{"compound": "(100)-oriented Fe2PdNi2 surface", "space_group": "P4/mbm", "system": "10.1 Å thick film", "method": "r²SCAN", "magnetic moment [μB/atom]": 1.6}
{"compound": "Ba4Sr2O5N", "space_group": "P1", "system": "intermediate pair configuration", "method": "B3LYP", "calculated E_LUMO − E_HOMO [eV]": 1.879, "total magnetic moment per cell [μ_B]": 2, "maximum local spin moment [μ_B]": 0.884}
{"compound": "HfZr2Rh3", "system": "film, in (001) orientation,, roughly 15 angstroms thick, using the ordered phase's crystallographic axes", "method": "rev-vdW-DF2", "workfunction [eV]": 4.1}
{"compound": "Sc2VC2", "space_group": "C2/c", "method": "r²SCAN", "separation of the closest pair of atoms [Å]": 1.955}
{"compound": "carborundum (SiC)", "space_group": "P4_2/mnm", "method": "LDA", "effective mass of electrons [m0]": 0.36, "experiment": "SiC (phase not stated): electron mass 0.6 m_e (mean value)"}
{"compound": "Ta3WS7Se", "space_group": "Cm", "system": "Cl atom occupying a S lattice site (site 2 of 7), 1/21 substitution", "method": "PET-MAD-S 1.6 (machine-learned potential)", "remark": "doubtful: it includes the strain energy of another functional's geometry", "substitution energy [eV]": -0.6}
{"compound": "(10-10)-oriented TaZn3 surface", "space_group": "P6_3/mmc", "system": "11.9 Å thick film", "method": "r²SCAN", "workfunction [eV]": 4.5}
{"compound": "(100)-oriented HfPd4Au4 surface", "space_group": "I4/mmm", "system": "8.6 Å thick film", "method": "r²SCAN", "surface energy σ [J/m^2]": 1.5}